{"compound": "hafnium zirconium nitride Hf3ZrN", "space_group": "Cm", "system": "dilute Ca solute", "method": "r2SCAN meta-GGA", "E_sol(Ca) [eV]": 1.64, "Ca dissolution enthalpy under solute-saturated conditions [eV]": 1.64, "V(cell with one Ca solute) − V(pristine cell) [Å^3]": 6.0}
{"compound": "molybdenum silicide Mo3Si4", "space_group": "I4/mmm", "system": "dilute Ca solute", "method": "r2SCAN meta-GGA", "E_sol(Ca) [eV]": 2.74, "Ca dissolution enthalpy under solute-saturated conditions [eV]": 3.41, "V(cell with one Ca solute) − V(pristine cell) [Å^3]": 11.9}
{"compound": "hafnium nitride Hf6N", "space_group": "P-31m", "system": "dilute Ca solute", "method": "r2SCAN meta-GGA", "E_sol(Ca) [eV]": 1.80, "Ca dissolution enthalpy under solute-saturated conditions [eV]": 1.80, "V(cell with one Ca solute) − V(pristine cell) [Å^3]": 6.6}
{"compound": "ScTi4N6", "space_group": "Cmcm", "system": "dilute Ca solute", "method": "r2SCAN meta-GGA", "E_sol(Ca) [eV]": -2.71, "Ca dissolution enthalpy under solute-saturated conditions [eV]": -0.10, "V(cell with one Ca solute) − V(pristine cell) [Å^3]": 4.2}